DFT results

Formula & Symmetry & System & Theory & Remark & Classical hole capture barrier at charge 0 from the configuration coordinate diagram [eV] & Marcus barrier for valence-band hole capture by the 0 charge state [eV] \\
\hline
β-Si3N4 & P63/m & Ir on Si's site, net spin 0 μB at charge +1 and 1 μB at charge 0 & DD-r2SCAN & such barriers missed their lab check, and real ones can be far lower & 0.64 & 0.50 \\